Simulation summary

Formula  Space group  Case  Method  Remark  Result  experiment
w-boron nitride  P6_3mc  neutral boron vacancy (VB), 36-atom cell  PBE+D3  doubtful: the moment doesn't fit the electron count, so bands are partly filled on this k-mesh  calculated largest gap near EF 4.681 eV; calculated energy separation between the highest filled and lowest empty states 0.000 eV  undoped BN (hexagonal, P63/mmc): band gap 6.4 eV (approximate)
triclinic SiGe  P1  -  r2SCAN  -  calculated largest gap near EF 0.782 eV; calculated energy separation between the highest filled and lowest empty states 0.782 eV  Si0.5Ge0.5 (alloy, amorphous): optical gap 1.43 eV (film, hydrogenated a-Si,Ge:H, about 50 at.% Ge, magnetron sputtered, Tauc plot)
Ta3NbN4O4  Cm  C substituting for N (next to 1 Nb and 1 Ta), 25% C  PBE  -  calculated largest gap near EF 1.214 eV; calculated energy separation between the highest filled and lowest empty states 0.000 eV  -
trigonal Si6GeC5  P31m  -  PBE  -  calculated largest gap near EF 1.504 eV; calculated energy separation between the highest filled and lowest empty states 1.504 eV  -
HfSnGe2O8  I-4  -  PBE0  -  calculated largest gap near EF 4.586 eV; calculated energy separation between the highest filled and lowest empty states 4.586 eV  -
monoclinic Pb4S2SeTe  Cm  sulfur-site arsenic (AsS) (site 2 of 2), 25% As  LDA  -  calculated largest gap near EF 0.208 eV; calculated energy separation between the highest filled and lowest empty states 0.000 eV  -
triclinic silicon dioxide  P1  neutral fluorine interstitial (F_i), 24-atom cell  PBE0@PBE  -  calculated largest gap near EF 4.175 eV; calculated energy separation between the highest filled and lowest empty states 3.998 eV; total magnetization of the cell 1 μB; largest on-site spin moment 0.472 μB  undoped SiO2 (α-quartz, P3121): band gap 8.9 eV
Sn2PtS3Se3  -  neutral Se vacancy (site 1 of 3) in a sheet, 27-atom cell  HSE06@PBE  -  calculated largest gap near EF 1.297 eV; calculated energy separation between the highest filled and lowest empty states 1.297 eV  -
trigonal Ba3SrNb2O9  P-3m1  oxygen-site fluorine (FO) (6-fold site), 1 in 18  vdW-DF2  -  calculated largest gap near EF 2.987 eV; calculated energy separation between the highest filled and lowest empty states 0.000 eV  -
rutile (titania)  -  -  PBE0  -  calculated largest gap near EF 4.147 eV; calculated energy separation between the highest filled and lowest empty states 4.147 eV  band gap 3.0 eV (rutile, direct)
tetragonal GeSi5N8  I-4  nitrogen-site sulfur (SN) (next to 1 Ge and 2 Si), 1 in 16  mBJ  -  calculated largest gap near EF 2.370 eV; calculated energy separation between the highest filled and lowest empty states 0.000 eV  -
kesterite-type copper zinc tin sulfide  -  copper-site manganese (MnCu) (site 2 of 2), under -0.8% of biaxial strain in the (001) plane, 25% Mn  HSE06  doubtful: the moment doesn't fit the electron count, so bands are partly filled on this k-mesh  calculated largest gap near EF 0.721 eV; calculated energy separation between the highest filled and lowest empty states 0.000 eV; total magnetization of the cell 4.25 μB; largest on-site spin moment 4.303 μB  -